Simulation summary

- Ga4NAs2P (R3m), at 5 GPa: r²SCAN relative change in volume ΔV/V0 -4.985 %
- ordered SnS₀.₂Te₀.₈ (No. 166), P = 4 GPa: r²SCAN relative change in volume ΔV/V0 -7.128 %
- Ca4 Mg1 Te5 (No. 166), P = 1.5 GPa: HSE06 relative change in volume ΔV/V0 -3.323 %
- Au1 Mg3 Rh4 (No. 141), P = 5 GPa: r²SCAN relative change in volume ΔV/V0 -3.060 %
- Al1 B5 N6 (No. 156), P = 3 GPa: PBEsol relative change in volume ΔV/V0 -0.883 %
- S1 Sc2 (No. 186), P = 1 GPa: r²SCAN relative change in volume ΔV/V0 -1.241 %
- C₃H₂₀Cl₂N₂O₅Pt (No. 2), P = 1 GPa: r2SCAN+D3(BJ) (remark: doubtful: two programs disagree under rVV10) relative change in volume ΔV/V0 -5.456 %
- Ag1 Au2 Sn4 (No. 166), P = 6 GPa: r²SCAN relative change in volume ΔV/V0 -6.447 %
- Cd3ZnS4 (R-3m), at 12 GPa: r²SCAN relative change in volume ΔV/V0 -10.28 %
- Sc2CuInO5 (P3m1), at 3 GPa: r²SCAN relative change in volume ΔV/V0 -4.545 %
- ordered AlP₀.₄As₀.₆ (No. 119), P = 4 GPa: HSE06 relative change in volume ΔV/V0 -4.351 %
- CO2 (P42/mnm), at 3 GPa: HSE06+D3 (remark: doubtful: two programs disagree under rVV10) relative change in volume ΔV/V0 -18.70 %
- KLuO2 (P63/mmc), at 20 GPa: HSE06 relative change in volume ΔV/V0 -14.41 %
- SmSF (P4/nmm), at 12 GPa: PBEsol relative change in volume ΔV/V0 -9.645 %
- Ni2AuZn (P4/mmm), at 2.5 GPa: PBEsol relative change in volume ΔV/V0 -1.296 %
- Pt1 W8 (No. 139), P = 12 GPa: r²SCAN relative change in volume ΔV/V0 -3.526 %